First-principles data

CoNi3V4 in P4/mmm, No. 123 was studied in r²SCAN, where its computed E_gap equals 0.00 eV. Br2ClHRb4 in P2/m, No. 10 was studied in HSE06, where its computed E_gap equals 4.68 eV.